Simulation summary

DFT (r2SCAN) run on WGeSi (I4mm), (100) surface, 4.9 Å film finished: work function = 4.9 eV
DFT (LDA) run on trigonal MnFePt(11-20) (P3m1, trigonal), 5.1 Å thick (remark: doubtful) finished: work function = 5.2 eV
DFT (r2SCAN) run on MoSTe, Bi substituting for Te in a sheet, 1 in 12 (remark: doubtful) finished: work function = 5.9 eV
DFT (LDA) run on orthorhombic IrNiSi2(010) (Pmc2_1, orthorhombic), 11.9 Å thick finished: work function = 4.7 eV
PBEsol+D3(BJ) run on AuCu (P-6m2), (11-20) surface, 5.7 Å film finished: work function = 4.7 eV
DFT-PBE run on monoclinic NaCr2S4(110) (P2/m, monoclinic), 6.0 Å thick finished: work function = 4.8 eV
DFT-PBEsol run on orthorhombic Ta2NbGe6(001) (C222, orthorhombic), 6.8 Å thick finished: work function = 4.4 eV
DFT (r2SCAN) run on HfWO4 (Cmmm), (010) surface, 14.0 Å film finished: work function = 3.4 eV
AM05 run on C54 titanium disilicide(001), 6.4 Å thick finished: work function = 3.6 eV [lab value: TiSi2 (Fddd): work function 3.95 eV]
DFT-PBE run on rock-salt NbC (Fm-3m), (001) surface, 4.4 Å film finished: work function = 3.4 eV [lab value: NbC (Fm-3m): work function 4.02 eV (298 K)]
optB88-vdW run on orthorhombic Zr3CN2(010) (Immm, orthorhombic), 4.6 Å thick finished: work function = 2.5 eV
DFT-PBEsol run on AuCuSn2 (P-3m1), (11-20) surface, 6.3 Å film finished: work function = 4.4 eV